{"compound": "AlBN2", "space_group": "#156", "system": "under biaxial strain of -1.6% in the (0001) plane", "method": "PBE", "mean electronic relative permittivity": 4.900}
{"compound": "willemite-II Si3N4", "space_group": "I-43d", "system": "+1% uniaxial strain along [001]", "method": "GFN1-xTB (tight binding)", "energy relative to the unstrained cell [meV/atom]": 0.636, "uniaxial stress, positive in tension [GPa]": 1.965}
{"compound": "LiBeAs", "space_group": "#194", "method": "PBE", "bulk modulus [GPa]": 49}
{"compound": "HfW2MoN4", "space_group": "#164", "system": "(10-10)-plane biaxial strain: +3%, cell clamped out of plane", "method": "AM05", "computed band gap [eV]": 0.0}
{"compound": "GeSi4", "space_group": "#166", "system": "[1-100] axis strained uniaxially by -0.75%", "method": "PET-MAD-S 1.6 (machine-learned potential)", "volume [Å³/atom]": 21}
{"compound": "In2CrF5", "space_group": "#63", "method": "PBE+U", "volume [Å³/atom]": 21}
{"compound": "RuCu", "space_group": "#187", "method": "PBEsol", "density of states within about 0.2 eV of the Fermi level [states/eV per atom]": 1.240, "mean Fermi velocity [10⁵ m/s]": 3.659}
{"compound": "Zn2HgSTe2", "space_group": "#156", "method": "PBE", "lowest optical phonon at the zone centre (negative if imaginary) [cm⁻¹]": 23.04}